Calculated properties

1. an O vacancy near the interface of GeO2 on Ge(001), 0.1 Å into the amorphous GeO2 from interface 2, at a site bonded to 2 Ge: HSE06 (remark: one site in one model) net spin polarization N↑ − N↓ in charge state -2 0.00 μB, minimum Ge–Ge distance across the vacancy (q = -2) 3.55 Å
2. near-interface Si dangling-bond defect backed by one N and two C at nitrided SiO2 on 4H-SiC(11-20), 0.7 Å into the 4H-SiC from interface 1: HSE06 (remark: one site in one model) net spin polarization N↑ − N↓ in charge state +1 0.00 μB, Si–N bond length, the shortest bond of the Si atom, in charge state +1 1.694 Å, q$_{IAO}$(Si), charge state +1 1.30 e
3. defect complex of an oxygen vacancy and an added sulfur atom near the a-SiO$_{2}$/a-InGaZnO$_{4}$ heterointerface (model 2), z = 5.7 Å into amorphous SiO$_{2}$, with z = 0 at interface 1: HSE06 (remark: one site in one model) net spin polarization N↑ − N↓ in charge state +1 1 μB, S–Si bond length, the shortest bond of the S atom, in charge state +1 2.196 Å, q$_{IAO}$(S), charge state +1 0.00 e, Hirshfeld spin on the main spin-bearing atom, S, q = +1 0.73 μB
4. a Ge vacancy near the interface of SiO2 on Si0.75Ge0.25(001) strained to Si, 7.7 Å into the Si0.75Ge0.25 from interface 1, at a site bonded to 1 Ge + 3 Si: HSE06 (remark: one site in one model) net spin polarization N↑ − N↓ in charge state +1 1 μB, shortest distance between neighboring atoms across the vacancy, Si-Ge, charge state +1 3.14 Å, Hirshfeld spin on the main spin-bearing atom, Si, q = +1 0.46 μB
5. Ru on W's site in free-standing monolayer 2H-WSe2: HSE06 (remark: such sites, shapes and spins missed their lab check) overall spin moment when the charge is 0 0.0 μB, nearest-neighbour Ru–Se distance in charge state 0 2.41 Å, Bader charge of the Ru atom in charge state 0 0.27 e, overall spin moment when the charge is -1 1 μB, nearest-neighbour Ru–Se distance in charge state -1 2.43 Å, Bader charge of the Ru atom in charge state -1 0.32 e
6. interstitial O near the Si$_{4}$O$_{5}$N$_{2}$/Si(001) interface, 0.9 Å into the Si from interface 2, bonded to 2 Si at charge 0: HSE06 (remark: one site in one model) net spin polarization N↑ − N↓ in charge state 0 0.00 μB, O–Si bond length, the shortest bond of the O atom, in charge state 0 1.614 Å, q$_{IAO}$(O), charge state 0 -0.90 e
7. an O vacancy with added 2 H near the interface of amorphous Al2O3 on amorphous InGaZnO4, 0.4 Å into the amorphous Al2O3 from interface 2: HSE06 (remark: one site in one model; the passivant doesn't stay bonded at the defect) net spin polarization N↑ − N↓ in charge state +4 0.00 μB
8. V_O near an interface of Hf$_{0.5}$Zr$_{0.5}$O$_{2}$/SiO$_{2}$/Si(001), 4.7 Å into the amorphous Hf0.5Zr0.5O2 from interface 3, the second interface of SiO2 with Hf0.5Zr0.5O2, at a site bonded to 2 Hf + 1 Zr: HSE06 (remark: one site in one model) net spin polarization N↑ − N↓ in charge state +1 1 μB, shortest distance between neighboring atoms across the vacancy, Zr-Hf, charge state +1 3.77 Å, Hirshfeld spin on the main spin-bearing atom, Zr, q = +1 0.71 μB
9. one Ne atom on free-standing monolayer 1H-MoS2 with O in place of one S of the upper face, at the transition state for permeation: HSE06-D3(BJ) on r2SCAN+rVV10 geometries (remark: bonds of the sheet break open; new bonds form within the sheet) net spin moment 2 μB, calculated gap between the highest occupied and lowest unoccupied states at Γ for a sheet supercell of 81 atoms 0.96 eV
10. O vacancy with 2 added H atoms near the amorphous HfO$_{2}$/amorphous InGaZnO$_{4}$ interface, z = 0.8 Å into amorphous InGaZnO$_{4}$, with z = 0 at interface 1: HSE06 (remark: one site in one model; the passivant doesn't stay bonded at the defect) net spin polarization N↑ − N↓ in charge state +4 0.00 μB
11. S on O's site near the interface of amorphous Al2O3 on monolayer MoS2, distance to interface 1 = 1.0 Å, in a-Al$_{2}$O$_{3}$, Al coordination number 3: HSE06+D3(BJ) (remark: one site in one model) net spin polarization N↑ − N↓ in charge state +2 0.00 μB, minimum bond length at the S atom (S–S bond), charge state +2 2.02 Å, q$_{IAO}$(S), charge state +2 -0.21 e
12. near-interface V_O, SiO$_{2}$ on Si-strained Si$_{0.5}$Ge$_{0.5}$(001), distance to interface 2 = 4.5 Å, in a-SiO$_{2}$, Si coordination number 2: HSE06 (remark: one site in one model) net spin polarization N↑ − N↓ in charge state +1 1 μB, minimum Si–Si distance across the vacancy (q = +1) 4.46 Å, Hirshfeld spin on the main spin-bearing atom, Si, q = +1 0.69 μB
13. isolated N atom on free-standing pristine single-layer 1H-WS$_{2}$, at its deepest site: HSE06-D3(BJ) on r2SCAN+rVV10 geometries (remark: a lower state that displaces an atom of the sheet isn't counted) net spin moment 1 μB, calculated gap between the highest occupied and lowest unoccupied states at Γ for a sheet supercell of 81 atoms 2.20 eV
14. vacant O site near the boundary between non-crystalline HfO$_{2}$ and non-crystalline InGa$_{3}$Zn$_{2}$O$_{8}$, 1.7 Å deep in the a-InGa$_{3}$Zn$_{2}$O$_{8}$ layer measured from interface 2, bonded to 2 Ga, 1 In and 1 Zn: HSE06 (remark: one site in one model) net spin polarization N↑ − N↓ in charge state 0 0.00 μB, minimum Ga–Ga distance across the vacancy (q = 0) 2.43 Å
15. free-standing ML β-ZrNCl containing one O_N point defect: HSE06 (remark: such sites, shapes and spins missed their lab check) overall spin moment when the charge is +1 0.0 μB, nearest-neighbour O–Zr distance in charge state +1 2.17 Å, Bader charge of the O atom in charge state +1 -1.39 e
16. O vacancy with added H near the amorphous HfO$_{2}$/amorphous Al$_{2}$O$_{3}$ interface, z = 0.1 Å into amorphous Al$_{2}$O$_{3}$, with z = 0 at interface 1: HSE06 (remark: one site in one model; the passivant doesn't stay bonded at the defect) net spin polarization N↑ − N↓ in charge state +2 1 μB, H–O bond length, the shortest bond of the H atom, in charge state +2 0.994 Å, q$_{IAO}$(H), charge state +2 0.33 e, Hirshfeld spin on the main spin-bearing atom, Hf, q = +2 0.48 μB
17. Hf_S in free-standing monolayer 2H-MoS$_{2}$: HSE06 (remark: such sites, shapes and spins missed their lab check) overall spin moment when the charge is -1 1 μB, nearest-neighbour Hf–S distance in charge state -1 2.57 Å, Bader charge of the Hf atom in charge state -1 1.46 e
18. DB_As (back bonds to two Ga) near the interface between Al₂O₃ and (001)-oriented GaAs with As termination, 0.7 Å deep in GaAs, interface 1, top As-terminated GaAs(001)/Al₂O₃ interface: HSE06 (remark: one site in one model) net spin polarization N↑ − N↓ in charge state 0 1 μB, As–Ga bond length, the shortest bond of the As atom, in charge state 0 2.442 Å, q$_{IAO}$(As), charge state 0 -0.22 e, Hirshfeld spin on the main spin-bearing atom, As, q = 0 0.43 μB
19. single H atom adsorbed on a suspended 2H-MoTe$_{2}$ monolayer: HSE06 (remark: the same atoms are lower as another defect; such sites, shapes and spins missed their lab check) overall spin moment when the charge is +1 0.0 μB, nearest-neighbour H–Mo distance in charge state +1 1.73 Å, Δz of H above the outermost atomic plane (q = +1) 0.03 Å, Bader charge of the H atom in charge state +1 -0.21 e, overall spin moment when the charge is 0 1 μB, nearest-neighbour H–Mo distance in charge state 0 1.72 Å
20. isolated Ne atom on free-standing pristine single-layer 1H-TaS$_{2}$, at the transition state for permeation: rev-vdW-DF2 net spin moment 0.00 μB
21. an extra Al atom in hydrogenated amorphous silicon, with 10% H, charge +1, mean over cells' lowest sites: r2SCAN (remark: a learned potential made the glass) net magnetic moment (spin) 0 μB
22. Si DB backed by three Si atoms near the Si(001)/HfO$_{2}$ interface, 0.7 Å deep in Si, interface 2, bottom Si(001)/HfO$_{2}$ interface: HSE06 (remark: one site in one model) net spin polarization N↑ − N↓ in charge state +1 0.00 μB, minimum bond length at the Si atom (Si–Si bond), charge state +1 2.272 Å, q$_{IAO}$(Si), charge state +1 0.18 e
23. near-interfacial oxygen vacancy in the HfO$_{2}$/GaN(0001) system, 2.5 Å into amorphous HfO$_{2}$ from interface 1 (Ga face, (0001), of GaN), site bonded to 3 Hf: HSE06 (remark: one site in one model) net spin polarization N↑ − N↓ in charge state +1 1 μB, minimum Hf–Hf distance across the vacancy (q = +1) 3.32 Å, Hirshfeld spin on the main spin-bearing atom, Hf, q = +1 0.36 μB
24. N vacancy near the interface of Si$_{3}$N$_{4}$ on the polar faces of GaN, 5.3 Å into amorphous Si$_{3}$N$_{4}$ from interface 2 (N face, (000-1), of GaN), site bonded to 3 Si: HSE06 (remark: one site in one model) net spin polarization N↑ − N↓ in charge state +2 1 μB, minimum Si–Si distance across the vacancy (q = +2) 3.14 Å, Hirshfeld spin on the main spin-bearing atom, Si, q = +2 0.51 μB
25. single O$_{2}$ molecule on freestanding monolayer h-BN with a pore formed by removing one N atom and its three neighbors and replacing the 6 edge atoms with O, at the equilibrium physisorption geometry: HSE06-D3(BJ) on r2SCAN+rVV10 geometries net spin moment 2 μB, calculated gap between the highest occupied and lowest unoccupied states at Γ for a sheet supercell of 68 atoms 4.05 eV
26. nitrogen substituting for selenium in a free-standing 2H Janus MoSSe single layer: HSE06 (remark: such sites, shapes and spins missed their lab check) overall spin moment when the charge is -1 0.0 μB, nearest-neighbour N–Mo distance in charge state -1 2.00 Å, Bader charge of the N atom in charge state -1 -1.20 e
27. an N vacancy near the interface of pseudomorphic Al0.5Ga0.5N on GaN(0001), 1.0 Å into the Al0.5Ga0.5N from interface 1, the Ga face, (0001), of GaN against Al0.5Ga0.5N, at a site bonded to 1 Al + 3 Ga: HSE06 (remark: one site in one model) net spin polarization N↑ − N↓ in charge state 0 1 μB, minimum Ga–Ga distance across the vacancy (q = 0) 2.92 Å, Hirshfeld spin on the main spin-bearing atom, Ga, q = 0 0.20 μB
28. an O vacancy with added N near the interface of amorphous Al2O3 on amorphous InGaZn4O7, 0.4 Å into the amorphous Al2O3 from interface 2: HSE06 (remark: one site in one model) net spin polarization N↑ − N↓ in charge state 0 1 μB, N–Al bond length, the shortest bond of the N atom, in charge state 0 1.871 Å, q$_{IAO}$(N), charge state 0 -0.72 e, Hirshfeld spin on the main spin-bearing atom, N, q = 0 0.78 μB
29. Ge on P's site in free-standing monolayer phosphorene: HSE06 (remark: such sites, shapes and spins missed their lab check) overall spin moment when the charge is +1 0.0 μB, nearest-neighbour Ge–P distance in charge state +1 2.33 Å, Bader charge of the Ge atom in charge state +1 0.65 e, overall spin moment when the charge is 0 1 μB, nearest-neighbour Ge–P distance in charge state 0 2.34 Å, Bader charge of the Ge atom in charge state 0 0.60 e
30. interstitial hydrogen near the interface of a HfO$_{2}$/SiO$_{2}$ stack on Si$_{0.75}$Ge$_{0.25}$(001) strained to the Si lattice, 0.7 Å into the amorphous SiO2 from interface 4, the lower (001) face of Si0.75Ge0.25 against SiO2, bonded to 1 O at charge +1, bonded to 1 Si at charge -1: HSE06 (remark: one site in one model; its depth differs with its charge) net spin polarization N↑ − N↓ in charge state -1 0.00 μB, H–Si bond length, the shortest bond of the H atom, in charge state -1 1.461 Å, q$_{IAO}$(H), charge state -1 -0.16 e
31. intralayer N interstitial in free-standing monolayer MoSi$_{2}$N$_{4}$: HSE06 (remark: the same atoms are lower as another defect; such sites, shapes and spins missed their lab check) overall spin moment when the charge is +1 0.0 μB, overall spin moment when the charge is 0 1 μB, overall spin moment when the charge is -1 0.0 μB
32. V_O near an interface of HfO$_{2}$/SiO$_{2}$/Si(110), 0.6 Å into the amorphous SiO2 from interface 2, the first interface of SiO2 with HfO2, at a site bonded to 2 Hf + 1 Si: HSE06 (remark: one site in one model) net spin polarization N↑ − N↓ in charge state 0 0.00 μB, shortest distance between neighboring atoms across the vacancy, Si-Hf, charge state 0 2.75 Å